First-principles data

BaMg2Sn2 (P4/nmm) by r2SCAN -> absorption of a small sphere in water (400 to 700 nm) 11 μm²/μm³, absorption of a small sphere in water (700 to 1350 nm) 8.5 μm²/μm³
AsCsF$_6$Ni (C2) by HSE06 -> sizes of the largest moments within atomic spheres (Ni) 1.74 μB
I$_6$RbSnTm (P312) by r2SCAN+rVV10 shifted to the HSE06 gap -> refractive index at long wavelengths 2.10, electronic permittivity 4.39, refractive index at 589 nm 2.22, birefringence at long wavelengths 0.071, birefringence at 589 nm 0.105, Abbe number 11
H$_6$Na$_3$Rh (Pnma) by r2SCAN -> shear modulus 18.6 GPa, Young's modulus 46.3 GPa, Poisson ratio 0.25, density 2.58 g/cm³, hydrostatic bulk modulus 30.3 GPa, universal anisotropy index 0.40
C$_3$Nb$_2$Sn$_3$Y$_4$ (C2/c) by r2SCAN -> band centre from the Fermi level (filled shells, Sn 5p) -2.61 eV, electrons per atom (filled shells, C 2p) 3.2, band centre from the Fermi level (filled shells, C 2p) -2.97 eV
Ni3Sb2Se2 (C2/m) by r2SCAN -> electrons per atom (filled shells, Ni 3d) 8.8, band centre from the Fermi level (filled shells, Ni 3d) -2.23 eV, electrons per atom (filled shells, Sb 5s) 1.8, band centre from the Fermi level (filled shells, Sb 5s) -9.60 eV, electrons per atom (filled shells, Sb 5p) 3.2, band centre from the Fermi level (filled shells, Sb 5p) -3.82 eV
Sr3Se2S (P-3m1) by r2SCAN+rVV10 -> bulk modulus 49 GPa
Ti3Fe4Al (P4/mmm) by r2SCAN -> volume 12.4 Å³/atom
Ac$_3$Cl$_3$MoO$_6$ (P6$_3$/m) by r2SCAN -> formation energy -3.18 eV/atom
Tl6PaCl12 (R-3) by r2SCAN+rVV10 -> field gradient Vzz (Tl) 9.31 ×10²¹ V/m², field gradient's asymmetry (Tl) 0.41
rhombohedral Rb2U3RuO12 (R-3m) by r2SCAN shifted to the HSE06 gap -> calculated onset above band gap 0.20 eV, onset of direct absorption at 10 per μm 2.98 eV, direct absorption at 589 nm 0.97 per μm, efficiency of an ideal solar cell 0.5 μm thick by direct absorption 16.9 %
Cs$_2$F$_6$V (Cmcm) by r2SCAN+U -> bulk over shear modulus 2.16, longitudinal sound speed 3.17 km/s, transverse sound speed 1.70 km/s, mean sound speed 1.89 km/s, Debye temperature 214 K, minimum lattice thermal conductivity 0.53 W/(m K)
Ba4ZrN4 (P-1) by r2SCAN -> electrons per atom (filled shells, Ba 5p) 5.9, band centre from the valence band top (filled shells, Ba 5p) -12.65 eV, electrons per atom (filled shells, Zr 4d) 2.6, band centre from the valence band top (filled shells, Zr 4d) -1.81 eV, electrons per atom (filled shells, N 2p) 4.5, band centre from the valence band top (filled shells, N 2p) -1.22 eV
Ca$_2$K$_3$O$_6$U (C2/m) by r2SCAN+U -> mean Bader charge (K) 0.81 e, mean Bader charge (Ca) 1.55 e, mean Bader charge (U) 2.71 e, mean Bader charge (O) -1.37 e
FeMnTi$_2$ (P4/mmm) by r2SCAN -> magnetic moment 0.17 μB/atom
Y2MgTe4 (Fd-3m) by r2SCAN+rVV10 shifted to the HSE06 gap -> refractive index at long wavelengths 2.64, electronic permittivity 6.96, refractive index at 589 nm 3.03, onset of direct absorption at 1 per μm 2.26 eV, calculated onset above band gap 0.96 eV, onset of direct absorption at 10 per μm 2.78 eV
Mg$_3$YZn$_4$ (P4/mmm) by r2SCAN -> mean Bader basin volume (Y) 16.6 Å³, mean Bader basin volume (Mg) 6.8 Å³, mean Bader basin volume (Zn) 28.1 Å³
FeNiRh (I4mm) by r2SCAN -> formation energy -0.07 eV/atom
As$_2$CaRb$_2$Zn (Ibam) by r2SCAN+rVV10 shifted to the HSE06 gap -> refractive index at 589 nm (along a) 3.23, refractive index at 589 nm (along b) 3.11, refractive index at 589 nm (along c) 3.27
Mo$_5$Ta (P4/mmm) by r2SCAN -> permittivity at 633 nm (ε1) 0.41, permittivity at 633 nm (ε2) 27
RbTlClF (P3m1) by HSE06 -> calculated least direct gap 4.74 eV, calculated band gap with spin-orbit coupling 4.43 eV, calculated least direct gap with spin-orbit coupling 4.52 eV
C$_7$H$_4$O$_2$ClF (P$\bar{1}$) by r2SCAN+rVV10 shifted to the HSE06 gap -> refractive index at 589 nm (at 28° from a) 1.51, refractive index at 589 nm (at 38° from c) 1.95, refractive index at 589 nm (at 14° from b) 2.06
F$_6$PdRaSr (Aea2) by r2SCAN -> hole mass (along b) 14 m_e, hole mass (along a) 14 m_e
Cu$_2$LaMg$_2$ (I4/mmm) by r2SCAN -> plasma frequency 5.31 eV, rms Fermi velocity 5.93 ×10⁵ m/s, resistivity times mean free path 10.8 ×10⁻¹⁶ Ω m², lowest plasma frequency 5.26 eV, highest plasma frequency 5.42 eV, resistivity times mean free path along best axis 10.7 ×10⁻¹⁶ Ω m²
MnSc2TiO6 (R3) by r2SCAN+U shifted to the HSE06 gap -> refractive index at 589 nm (across c) 2.22, refractive index at 589 nm (along c) 2.16
CeGaPt (Pnma) by r2SCAN -> site moments (Ce) 0.90 μB
AsC$_4$Zr$_6$ (Cmcm) by r2SCAN -> permittivity at 633 nm (ε1) 5.3, permittivity at 633 nm (ε2) 15
TlPuBr6 (R-3) by r2SCAN+rVV10 -> formation energy -1.18 eV/atom
FeLa$_5$O$_{16}$Re$_3$ (P$\bar{1}$) by r2SCAN+U -> effective density of valence states at 300 K 1.2e+20 per cm³, distance to the next valence band of its spin 0.10 eV, distance to the valence top of the other spin 0.27 eV
C15 LaNi2 (Fd-3m) by r2SCAN -> interband ε2 (3 eV) 21, interband ε2 (5 eV) 8.3
Ba$_5$Ga$_2$Sb (I4/mcm) by r2SCAN -> formation energy -0.67 eV/atom
C$_9$H$_{14}$N$_2$O$_6$ (P2$_1$) by r2SCAN+rVV10 -> electrons per atom (filled shells, N 2p) 3.3, band centre from the valence band top (filled shells, N 2p) -6.02 eV